* FeNi15Ge4 in P4/mmm, No. 123: r²SCAN nearest-neighbour Fe–Ni distance 2.47 Å, minimum Ni–Ni interatomic distance 2.47 Å, nearest-neighbour Ni–Ge distance 2.50 Å
* Ca5PdGa2 in I4/mcm: r²SCAN average volume of calcium atoms by Bader partitioning 17.3 Å^3, average volume of palladium atoms by Bader partitioning 55.6 Å^3, average volume of gallium atoms by Bader partitioning 40.9 Å^3
* SrCa2Zn in P4mm, No. 99: r²SCAN Sr 4d projected DOS at the Fermi level (states/eV per Sr atom) 0.99, Ca 3d projected DOS at the Fermi level (states/eV per Ca atom) 0.76, Zn 3d projected DOS at the Fermi level (states/eV per Zn atom) 0.006
* K2Li14Zr3O14 in Immm, No. 71: HSE calculated direct band gap 6.16 eV, calculated band gap with SOC 6.13 eV
* Ti2Cu3Ga3 in Pmmm, No. 47: r²SCAN average partial charge on titanium by Bader partitioning 1.30 e, average partial charge on copper by Bader partitioning -0.44 e, average partial charge on gallium by Bader partitioning -0.42 e
* AgAu14Al in P4/mmm, No. 123: r²SCAN L* 85, a* 13, b* value 23, CIE 1976 a,b chroma 27
* Ba2Pt5Ga4 in Fmmm, No. 69: r²SCAN ε2 at 3 eV excluding the intraband (Drude) term 6.9, ε2 at 5 eV excluding the intraband (Drude) term 6.6
* Ba2ZnGe in P2_1/m, No. 11: r²SCAN nearest-neighbour Zn–Ge distance 2.73 Å, nearest-neighbour Ba–Ge distance 3.42 Å
* Rb3RuOF5 in I4mm, No. 107: r²SCAN hole eff. mass (ab plane) 15 m_0
* SrPdF6 in R-3, No. 148: r²SCAN average volume of strontium atoms by Bader partitioning 16.4 Å^3, average volume of palladium atoms by Bader partitioning 10.2 Å^3, average volume of fluorine atoms by Bader partitioning 12.4 Å^3
* Fr3PtH5 in P4/mbm: r2SCAN+rVV10 shifted to the HSE06 gap photon energy at which the direct absorption coefficient reaches 1 μm⁻¹ 3.51 eV, calculated offset of the absorption onset above the band gap 0.89 eV, photon energy at which the direct absorption coefficient reaches 10 μm⁻¹ 3.92 eV, direct absorption coefficient at 589 nm 0.00 per μm, ideal solar cell efficiency for a 0.5 μm thick absorber with direct absorption only 1.3 %
* CaZnTi2O6 in C2/c, No. 15: r²SCAN m* of holes at 4° from the normal to (100) 1.6 m_0, effective mass of holes at 4° to the c-axis 8.6 m_0, hole effective mass along b 8.6 m_0
* Ta2V4Si3C3 in C2/c: r²SCAN L* 74, a* 0.00, b* value 2, CIE 1976 a,b chroma 3
* BaTaF7 in P2_1/m, No. 11: r²SCAN average partial charge on barium by Bader partitioning 1.79 e, average partial charge on tantalum by Bader partitioning 3.29 e, average partial charge on fluorine by Bader partitioning -0.73 e
* braunite Mn7SiO12: r2SCAN+U Si-site Vzz -0.22 ×10²¹ V/m², electric field gradient asymmetry η at the silicon nucleus 0.00
* AuSn2Bi in R3m, No. 160: r2SCAN+rVV10 n(Bi 6s) per atom summed over filled states 1.8, mean energy of the filled bismuth 6s states measured from the Fermi level -10.81 eV, n(Bi 6p) per atom summed over filled states 3.1, mean energy of the filled bismuth 6p states measured from the Fermi level -2.75 eV